Computed values

[HSE] CaNiAgSi2 [F222, no. 22]: density of states within about 0.4 eV of the Fermi level = 0.382 states/eV per atom